Simulation summary

formula & symmetry & system & theory & energy difference ΔE with respect to the R-3 arrangement having 25% dissimilar-atom pairs [meV per atom] \\
\hline
MgSnO3 & R-3 & R-3 order with 38% unlike pairs & GGA-PBEsol & 56.05 \\